Simulation summary

We ran ωB97X-D3(BJ) on gaseous Se(OH)(OiPr)⁺ (doublet, cation of: hydroxo(isopropoxo)selenium) (remark: the ion is at best metastable) and found that its shortest Se-O distance (center to ligand) is 1.673 Å, its longest Se-O distance (center to ligand) is 1.729 Å and its O-Se-O angle is 100 degrees.
When gaseous Se(OH)(OEt)⁻ (doublet, anion of: ethoxo(hydroxo)selenium) is calculated with ωB97X-D3(BJ), the shortest Se-O distance (center to ligand) is 1.987 Å, the longest Se-O distance (center to ligand) is 2.016 Å and the O-Se-O angle is 162 degrees.